First-principles data

| formula | space group | case | functional | result | expt. |
|---|---|---|---|---|---|
| ZnGaSnBi3 | Imm2 | - | r2SCAN | density 7.184 g/cm³; mean distance to the nearest neighbour 2.770 Å; lattice constant a 4.586 Å; lattice constant b 4.615 Å; lattice constant c 19.24 Å; mean distance from the Bi site to its 4 nearest neighbours 2.807 Å | - |
| SrRuAl$_2$ | Cmcm, orthorhombic | - | r2SCAN | density 4.541 g/cm³; mean distance to the nearest neighbour 2.685 Å; lattice constant a 4.204 Å; lattice constant b 11.62 Å; lattice constant c 7.269 Å; mean distance from the Ru site to its 6 nearest neighbours 2.535 Å | - |
| TaNbHf2Se6Te2 | P3m1 | - | r2SCAN+rVV10 | density 7.555 g/cm³; mean distance to the nearest neighbour 2.666 Å; lattice constant a 3.672 Å; lattice constant c 51.20 Å; mean distance from the Hf site to its 6 nearest neighbours 2.653 Å | - |
| CrFe3Te4 | P-43m | - | PBEsol | density 6.723 g/cm³; mean distance to the nearest neighbour 2.498 Å; lattice constant a 5.649 Å; mean distance from the Fe site to its 4 nearest neighbours 2.488 Å | - |
| Pt$_3$B$_2$ | Imma, orthorhombic | - | r2SCAN | density 15.87 g/cm³; mean distance to the nearest neighbour 2.150 Å; lattice constant a 3.153 Å; lattice constant b 5.435 Å; lattice constant c 14.82 Å; mean distance from the Pt site to its first shell of neighbours 2.227 Å | - |
| CeNiAl | P-62m, hexagonal | - | r2SCAN | density 6.852 g/cm³; mean distance to the nearest neighbour 2.696 Å; lattice constant a 6.865 Å; lattice constant c 4.023 Å; mean distance from the Al site to its 12 nearest neighbours 2.930 Å | a = 6.98, c = 4.02 Å (ZrNiAl type) |
| Na$_2$AgBiS$_4$ | I-4, tetragonal | - | HSE06 | density 3.636 g/cm³; mean distance to the nearest neighbour 2.548 Å; lattice constant a 6.337 Å; mean distance from the Bi site to its 4 nearest neighbours 2.448 Å | - |
| ScCoC | P4$_2$/mmc, tetragonal | ferromagnetic (100) sheets with alternating magnetization | PBEsol | density 5.109 g/cm³; mean distance to the nearest neighbour 1.952 Å | - |
| In$_2$Ga$_5$N$_5$Sb$_2$ | R3m, rhombohedral | - | r2SCAN | density 6.394 g/cm³; mean distance to the nearest neighbour 2.167 Å; lattice constant a 3.343 Å; lattice constant c 71.79 Å; mean distance from the N site to its 4 nearest neighbours 2.041 Å | - |
| C$_{16}$H$_4$F$_6$P$_2$Se$_2$ | P-1, triclinic | - | r2SCAN+D3(BJ) | density 2.315 g/cm³; mean distance to the nearest neighbour 1.347 Å; lattice constant a 3.888 Å; lattice constant b 6.149 Å; lattice constant c 16.18 Å; mean distance from the Se site to its 2 nearest neighbours 1.871 Å | - |
| Ba2IrScO6 | P4/mmm | P4/mmm order with 67% unlike pairs | r2SCAN | density 7.376 g/cm³; mean distance to the nearest neighbour 2.171 Å | - |
| Ge$_2$Cd$_2$S$_3$Te | Cm, monoclinic | - | PBEsol | density 5.703 g/cm³; mean distance to the nearest neighbour 2.557 Å; lattice constant a 13.01 Å; lattice constant b 3.927 Å; lattice constant c 6.829 Å; β of the conventional cell 97.48 ° | - |